DFT results

Compound & Symmetry & System & Functional & Remark & Result \\
\hline
zirconium orthosilicate & #141 & V_Zr-H_i pair, charge -1, C1 symmetry, local vibrational mode: the 2nd highest of 3, mainly a stretch of Si-O, in a phonon gap & HSE06 at r²SCAN's lattice & its lab check passed, but had no case like this & harmonic frequency 772 cm^-1 \\
SiMe3(NMe2) adsorbed on bare zinc-blende ZnS(110) & - & non-dissociative adsorption, θ = 0.82 nm⁻² & HSE06-D3//r²SCAN+rVV10 & the same calculation in r2SCAN+rVV10 missed its lab check & adsorption energy, negative when adsorption is favourable -1.18 eV \\
fully NH-covered TiN(111), with NH on the N sites that continue the bulk lattice & - & surface N atom (bonded to H, and to C of the adsorbate; accepting 2 H bonds from N; 2.0 Å above the adsorbate-free surface's top heavy atom) beside reacted CO2 (turned into CHNO2 (with NH from the slab, on Ti)), 1.08 nm⁻² coverage & RPBE ΔSCF on r²SCAN+rVV10 geometries & its lab check passed, but had no case like this; an idealized termination; other products may be lower; the hole is probably overscreened in this small cell & N 1s binding energy (referenced to the Fermi level, calibrated to one measured line) 397.53 eV; nitrogen 1s core-electron binding energy shift (ΔCEBE) from the same level in the substrate 0.31 eV \\
H-covered diamond(111) & - & neutral N atom on C's site, periodic cell with a 0.88 nm² cross section & r²SCAN+rVV10 & a carrier lies partly on the slab's underside & mean length of the N atom's bonds to the host (in the top atomic layer, without that site's H) 1.50 Å \\
Si-C bond rupture in the Si(OH)3-CH2F model cluster by acid hydrolysis with H3O⁺(aq), representing a pristine or plasma-processed low-k film & - & 3 additional explicit water molecules, 1 M etchant, associative mechanism & PBE0-D3(BJ)/SMD//B3LYP-D4 & this method missed its lab check; probably too high, as the hydronium must stay beside the bond & G_rel of the reactant complex (RC) at 25 °C, with the infinitely separated reactants set to zero 22.6 kJ/mol; relative Gibbs energy of TS1 (Si-O formation, 25 °C, separated reactants taken as zero) 65.5 kJ/mol; free energy ΔG of the reaction intermediate referenced to infinitely separated reactants (adduct, 25 °C) 58.3 kJ/mol; G(TS2) − ΣG(isolated reactants) for Si–C breaking with 2 H transfers at 25 °C 189.7 kJ/mol; Gibbs free energy of the product complex relative to the separated reactants at 25 °C -68.3 kJ/mol \\
amorphous In-Ga oxide (In:Ga = 1:1) & - & Ga atom (bonded to 4 O; 2.72 Å from the defect) at interstitial H (charge +1; as a hydroxyl; nearest metals In at 2.5 Å, Ga at 2.5 Å, Ga at 2.7 Å, Ga at 3.1 Å and Ga at 3.1 Å) & DFT-r2SCAN & such values missed their lab check; a learned potential made the glass; includes a lasting rearrangement of the glass & ⁷¹Ga quadrupolar coupling constant C_Q 16.4 MHz; η (EFG) 0.33 \\
SrTiO3 glass & - & reaction Ti-O + HF → Ti-F + H-O of one molecule with one Ti-O bond, at a representative 1.78 Å Ti–O bond, attacked Ti coordinated by 4 O, leaving O by 1 Ti and 3 Sr at 99°, 108° and 133° to the bond & PBE0-D3(BJ) on r²SCAN+rVV10 geometries & the same calculation in r2SCAN+rVV10 missed its lab check on reaction energies; a learned potential made the glass; other bonds change too; the search is unsure in glasses with a metal; the molecule splits at another bond first; the attacked bond doesn't fully break & energy change on reaction, starting from the free gas and the gas-free glass (negative when favoured) -1.30 eV \\
Mo & Im-3m & ordered alloy with Cr on 1 of 16 Mo sites, neutral Mo15Cr cell of symmetry Pm-3m, in tension along [100], other stresses relaxed & DFT-r2SCAN & run without spin, though a magnetic state lies lower at the highest stress & true tensile stress at 12.5% strain 30.4 GPa; true tensile stress at 13.8% strain 29.9 GPa; true tensile stress at 15% strain 28.7 GPa \\
gas-phase ion-pair formation e⁻ + Cr(CO)5(NCMe) → Cr(CO)5⁻ + MeCN⁺ + e⁻ & - & NCMe: acetonitrile & PBE0-D3(BJ)//ωB97X-D3(BJ) & not checked against measurements; the double hybrid and the other functionals disagree & 0 K thermochemical threshold energy 10.90 eV \\
HCHO(ads) → CH2(ads) + O(ads) on RuAl(110) with mixed Al/Ru termination & - & - & rev-vdW-DF2 & not checked against measurements & reaction energy at infinite separation of the adsorbed species -0.74 eV \\
cubic yttrium(III) oxide & - & F_O-Si_Y pair, charge -2, C1 symmetry, local vibrational mode: the highest of 2 found about its light atoms, mainly a stretch of O-Si & DFT-r2SCAN & its lab check passed, but had no case like this; the structure may be metastable in r2SCAN & harmonic frequency 667 cm^-1; ω_harm (defect ²⁸Si → ³⁰Si) 663 cm^-1 \\
fluorinated monoclinic HfO2(001), with 7.6 bridging F per nm², then modified (O replaced by 2 F: 0.9 per nm²) & - & recoil ejection of HfF4 from the surface, kick along the outward normal to the group HfF4 as a whole with ligands that it shared with its neighbours, which has 3 Hf-O and 3 F-Hf bonds to the surface and whose Hf lies 1.70 Å below the highest atom, 1.06 nm² cell at 0 K, one trajectory after a recoil of 12.74 eV & r²SCAN molecular dynamics & may be off, as the trajectory didn't conserve energy well & potential energy gained by the system at time 193.33 fs 8.18 eV; potential energy gained by the system at time 234.68 fs 8.75 eV \\
gaseous Se(OH)(OtBu)⁺ & - & doublet, cation of: (tert-butoxo)(hydroxo)selenium & ωB97X-D3(BJ) & - & q_Hirshfeld(Se) 0.68 e; sum of Hirshfeld atomic charges over the OH ligand 0.07 e; t-butoxide ligand charge (Hirshfeld) 0.25 e; Se Hirshfeld spin population 0.65; OH ligand Hirshfeld spin population 0.14; Hirshfeld spin population on the tert-butoxide ligand 0.21 \\
Cl-covered ZrN(100) at a coverage of 2.4 Cl atoms/nm², starting from the clean surface & - & lateral cell area of 0.84 nm² & r²SCAN+rVV10 & from a provisional projection & pre-modification mean ICOHP of the back bonds to N that survive, at surface Zr that becomes bonded to 1 added Cl -3.69 eV; post-modification mean ICOHP of surviving back bonds to N at surface Zr bonded to 1 added Cl -3.27 eV \\
transition state of the gas-phase protolysis Cu(P(CH3)3)Cp + HCOOH → Cu(P(CH3)3)(HCOO) + CpH & - & singlet pathway & ωB97X-D3(BJ) & - & r_H–C (forming bond) 1.37 Å; Mayer bond order of the developing hydrogen–carbon bond 0.48 \\
CCH2CHCC* + O* → CCHCHCC* + OH* step on the (100) surface of Ir & - & - & harmonic transition-state theory on RPBE//rev-vdW-DF2 & - & 200 °C forward rate constant per site at unit coverages, log10(k/s⁻¹) 0.4; 300 °C forward rate constant per site at unit coverages, log10(k/s⁻¹) 2.7; 400 °C forward rate constant per site at unit coverages, log10(k/s⁻¹) 4.2; log10 of the backward rate constant in site⁻¹ s⁻¹ at 300 °C and unit coverages 1.7 \\
fully OH-passivated Si(111) (one group on each first-layer atom) & - & band of the Si-O stretch of OH bonded to Si (one mode per cell), lateral cell size 1.2 nm² & r²SCAN+rVV10 & an idealized termination & harmonic vibrational frequency 858 cm^-1; harmonic frequency with H replaced by D 855 cm^-1 \\
the reactant complex of the gas-phase oxidative addition Ir(Me-amd)(CO) + CH3CH2I → Ir(Me-amd)(C2H5)I(CO) & - & singlet; Me-amd: N,N'-dimethylacetamidinate & r²SCAN-D4//ωB97X-D3(BJ) & not checked against measurements & relative enthalpy ΔH at 298 K (isolated reactants taken as zero) -140.4 kJ/mol \\
SiO2-covered Si(110) capped with HfO2 & - & Si dangling bond (backed by three Si, a centre of the Pb family) near the interface, 0.8 Å into the Si from interface 4, the lower (110) face of Si against SiO2, total charge 0, reaction: Si• + H2 → Si-H + H & RPBE & one path at one site in one model; the released atom ends up bonded, not free; the same calculation in HSE06 missed its lab check & relative energy of the initial state (zero: separated neutral dangling bond and H2 gas molecule) 0.53 eV; transition-state energy relative to the isolated neutral dangling bond and gas-phase H2 1.01 eV; ΔE_FS vs. DB⁰ + H2(g) 0.53 eV \\
amorphous multicomponent oxide with In, Ga and Zn cations in a mole ratio of 3:1:1 & - & O atom (bonded to 2 In and 1 Ga; 3.23 Å from the defect) at an O vacancy with one H 3.6 Å away (charge -1; as H on metal; the missing O was bonded to 3 In; the metals nearest to the vacant site are Ga at 1.7 Å, In at 1.7 Å, In at 2.3 Å, In at 3.1 Å and In at 3.1 Å) & DFT-r2SCAN & such values missed their lab check; a learned potential made the glass; it may ionize in a larger cell; metals trap two of the electrons, and in HSE06 such forms are almost never as stable as charge +1 & ¹⁷O C_Q 5.96 MHz; η (EFG) 0.21 \\
Zn-containing symmetric tilt CSL boundary Σ13 (510)[001] in fcc-Cu & - & dopant on Cu site, 3.07 dopant atoms/nm² & LAK + Landauer transport & the same calculation in r2SCAN missed its lab check on pure metals' clean boundaries; may not be converged & solute-induced increase in specific grain boundary resistance 0 fΩ m²; specific resistance 0.116 fΩ m²; mean probability of electron backscattering at the interface 11.5 %; Landauer G/A 0.9968 ×10¹⁵ S/m² \\
m-zirconium oxide & - & Mg_Zr defect, net magnetization 1 μB (q = +1), 0 μB (q = 0) & DFT-r2SCAN & the same atoms are lower as another defect & mass-weighted structural difference ΔQ = (Σ m_i ΔR_i²)^½ between charge states +1 and 0 2.40 amu^½ Å; maximum atomic displacement between charge states +1 and 0 0.22 Å \\
amorphous In-Zn mixed oxide with a molar In-to-Zn ratio of 1:1 & - & O atom (bonded to 1 In and 3 Zn; 3.32 Å from the defect) at an O vacancy (charge +2; the missing O was bonded to 2 In and 2 Zn; nearest metals In at 2.1 Å, In at 2.2 Å, Zn at 2.4 Å, Zn at 2.7 Å and Zn at 3.3 Å) & DFT-r2SCAN & not checked against measurements; a learned potential made the glass; without the cell's charged background, about 0.2 eV higher per unit of positive charge; with the core hole its sign may differ & initial-state oxygen 1s core-electron binding energy minus its mean value in the film without defects 0.15 eV; initial-state ΔBE(O 1s) vs. the same atom without the defect -0.18 eV \\
rhombohedral LaAlO3 & R-3c & Ca on La's site, net spin 2 μB at charge +1 and 1 μB at charge 0 & DFT-HSE06 & such energies were too low in their lab check & classical (Franck-Condon) emission energy for radiative electron capture at charge +1 4.30 eV; vertical optical transition energy for hole ionization at q = +1 1.16 eV \\